crystal & symmetry & case & theory & remark & result \\
\hline
trigonal As1 I1 Te1 & P3m1 & - & evGW0@r2SCAN & - & calculated direct band gap 1.734 eV \\
trigonal Ga3 In5 Se4 Te4 & P3m1 & -1.5% biaxial strain in the (0001) plane & HSE06+D3 & - & unit-cell parameter a 4.007 Å; unit-cell edge length c 34.99 Å; density ρ 5.493 g cm⁻³; mean nearest-neighbour (NN) spacing 2.642 Å; minimum first-shell coordination distance d_min of Ga 2.539 Å; longest Ga–X distance (X = first-shell neighbor) 2.648 Å \\
monoclinic Cl6 In1 Y1 & C2/c & - & rev-vdW-DF2 & - & 50th-percentile optical transition energy 8.171 eV; ΔE vs. C2 order -6.850 meV per atom \\
tetragonal Co1 Pb1 S2 & P4/nmm & spins alternating (100) planes & DFT-PBEsol & - & average DOS within approximately ±0.4 eV of the Fermi level 0.593 states/eV per atom; energy relative to the ferromagnetically initialized state 0.55 meV per Co atom \\
monoclinic Ag2 Nb2 S5 Se1 & Cm & at 3 GPa & DFT-PBEsol & doubtful: the average over energy may be far from the value at the Fermi level itself, and can even change the other way & average DOS within approximately ±0.2 eV of the Fermi level 0.452 states/eV per atom \\
tetragonal Ca1 Nb2 O8 Zr1 & I-4m2 & - & DFT-r2SCAN & - & formation enthalpy -3.17 eV atom⁻¹ \\
trigonal Cs1 I1 O6 Pd1 & P312 & - & DFT-r2SCAN & - & average volume per atom 17.6 A^3/atom \\
cubic Ir1 Li1 Nb1 Tl1 & F-43m & - & MVS & - & electron effective mass 0.38 m0 \\
trigonal Hg3 Se4 Te2 Zn3 & P3m1 & -4.5% uniaxial strain along [0001] & MACE-MPA-0+D3(BJ) (machine-learned potential) & - & strain energy 10.99 meV per atom; uniaxial stress (+ tensile, − compressive) -2.684 GPa \\
tetragonal Mg1 Y2 & I4/mmm & +2.25% biaxial strain in the (100) plane & MEAM (force field) & - & strain energy 5.202 meV per atom; direction-averaged in-plane stress σip (positive for tension) 1.270 GPa \\
tetragonal Be2 Cu1 Sc1 Te4 & I-42m & on the lattice of Be2CuGaTe4 & DFT-r2SCAN & - & C13 66.10 GPa; C33 94.02 GPa; C44 15.44 GPa; VRH Poisson's ratio 0.400; speed of sound (longitudinal, polycrystalline) 4.144 km/s; polycrystalline transverse sound velocity 1.691 km/s \\
hexagonal Al1 B4 Ti1 & P6/mmm & - & DFT (LDA) & - & average DOS within approximately ±0.4 eV of the Fermi level 0.207 states/eV per atom \\
trigonal Mg2 Tl1 Y3 & P-3m1 & - & SevenNet-l3i5 (machine-learned potential) & - & C44 12.98 GPa; VRH Poisson's ratio 0.346; speed of sound (longitudinal, polycrystalline) 3.572 km/s; polycrystalline transverse sound velocity 1.732 km/s; Debye temperature ΘD from the average sound velocity 192.5 K \\
monoclinic Al5 Ir1 Ta2 & C2/m & +3.6% uniaxial strain along [010] & r2SCAN+SOC & - & average DOS within approximately ±0.2 eV of the Fermi level 0.498 states/eV per atom \\
hexagonal Ca1 Cd1 O1 S1 & P6_3mc & +1% uniaxial strain along [0001] & DFT-r2SCAN & - & electron effective mass 0.29 m0 \\
tetragonal O8 Sn1 Sr4 W1 & P4/mmm & - & DFT-r2SCAN & - & unit-cell parameter a 3.981 Å; unit-cell edge length c 12.82 Å; density ρ 6.385 g cm⁻³; mean nearest-neighbour (NN) spacing 2.143 Å \\